DFT results

r2SCAN+rVV10 run on LaNi2Au3Sb4 (Pc) finished: net magnetization = 0.00 μB/atom
r2SCAN+U run on AuV3O6 (Cmc21) finished: calculated VBM–CBM gap = 0.00 eV